Computed values

PoSbBr in P3m1 was studied in PET-MAD-S 1.6+D3(BJ) (machine-learned potential), where its mean atomic volume equals 33.1 A^3/atom.